At the PBEsol+D3(BJ) level, the (100) surface of In2PBr (No. 31) (8.3 Å thick layer) shows a CBM depth below vacuum of 4.44 eV.